Computed values

[r2SCAN meta-GGA] amorphous InGaZnO4 of low density (4.75 g/cm³), O atom (bonded to 1 In and 3 Ga; 3.86 Å from the defect) at interstitial H (charge -1; as a hydroxyl; nearest metals Ga at 2.5 Å, Zn at 2.7 Å, In at 2.8 Å, In at 3.1 Å and In at 3.1 Å) (remark: such values missed their lab check; a learned potential made the glass; metals trap two of the electrons, and in HSE06 such forms are almost never as stable as charge +1; includes a lasting rearrangement of the glass): ¹⁷O C_Q = 3.06 MHz, EFG asymmetry parameter η = 0.89